First-principles data

With SevenNet-0 (machine-learned potential), we obtain for MnFeCo6 [P4/mmm, tetragonal] (+0.8% biaxial strain in the (110) plane) a volume of 11 Å³/atom.
With SevenNet-0 (machine-learned potential), we obtain for Cd2HfZrO6 [I4/m, tetragonal] a volume of 13 Å³/atom.
With MACE-MPA-0 (machine-learned potential), we obtain for YScAlN3 [I4mm] a volume of 12 Å³/atom.
Calculations on ordered Hf0.75Zr0.25O2 [P1, triclinic] (+1.5% biaxial strain in the (001) plane, other dimensions held) with GGA-PBEsol (remark: doubtful) yield an energy relative to the unstrained cell of 7.677 meV/atom.
Calculations on TiSnS4 [P-3m1, trigonal] with GW (G0W0@PBE) yield a calculated smallest direct gap of 1.569 eV.
Calculations on Ca4Mn5P5 [Amm2, orthorhombic] with GGA-PBE yield a net magnetic moment of 0.8 μB/atom.
With GGA-PBE, we obtain for MoSi2-type Ti2Pd [I4/mmm] a lattice constant a of 3.118 Å, a lattice constant c of 9.975 Å, a density of 6.925 g/cm³ and a mean distance to the nearest neighbour of 2.748 Å. Experiment gives it a = 3.09, c = 10.084 Å (C11b).
With r2SCAN meta-GGA, we obtain for Ge2As2Te5 [P3m1] (P3m1 order with 29% unlike pairs) (remark: doubtful: it includes the strain energy of another functional's geometry) a formation energy of 0.0 eV/atom.
With PBE0, we obtain for In3Al3Sb3PAs2 [Cm, monoclinic] (at 1 GPa) a calculated band gap of 1.4 eV.
Calculations on zinc-blende GaN (+1.2% biaxial strain in the (001) plane) with HSE06@PBE yield a calculated smallest direct gap of 2.860 eV. Measurements on unstrained GaN (sphalerite, F-43m) find a band gap of 3.27 eV.
Calculations on SnGe3O8 [Cmmm] (-3% uniaxial strain along [001]) with PET-MAD-S 1.6 (machine-learned potential) yield a volume of 10 Å³/atom.
With r2SCAN meta-GGA, we obtain for SnGa4Se7 [Pc] (+0.5% uniaxial strain along [001]) a longest distance from Sn to its first shell of neighbours of 3.088 Å and a mean transverse strain of -0.100 %.